Q: What does LDA on r²SCAN+rVV10 geometries give for a shorted capacitor of wurtzite Al0.67Sc0.33N (0001) between W(110) electrodes (8 cation planes thick, ordered alloy with zigzag chains of the rarer cation, bcc W strained to fit the film, abrupt single-domain model, with 1/3 N added for each outermost cation at its top interface, polarized away from the top interface) (remark: not checked against measurements; includes any change in the interface's reconstruction)?
A: The energy relative to the stoichiometric interface (N2 reference at 0 K, uncorrected) is -1.30 eV per N added.